Computed values

* Aurivillius-phase Ta2Bi2SrO9 in Cmc21, no. 36, Na replacing Bi (NaBi): HSE06 (remark: this charge state isn't settled) distance from the Na atom to its nearest neighbour, O (charge +3) 2.25 Å, displacement of the Na atom from the lattice site (charge +3) 1.09 Å, distance from the Na atom to its nearest neighbour, O (charge +1) 2.29 Å, displacement of the Na atom from the lattice site (charge +1) 0.77 Å, distance from the Na atom to its nearest neighbour, O (charge -2) 2.33 Å, displacement of the Na atom from the lattice site (charge -2) 0.04 Å